According to r2SCAN, the Li_{Zn}–Va_{Zn} complex in wurtzite ZnO [P6_3mc, hexagonal] (in its lowest form at each charge) (remark: not checked against measurements) has a lowest diagonal component of the elastic dipole tensor in its principal axes, for charge state -1 and a Fermi level at the valence band edge (positive if it swells the crystal) of -4.7 eV, a middle eigenvalue of the elastic dipole tensor, charge state -1, EF at the valence band maximum (positive for lattice expansion) of -3.6 eV and a maximum eigenvalue of the elastic dipole tensor Pij for q = -1 and EF = E_VBM (positive = expansive) of -3.2 eV.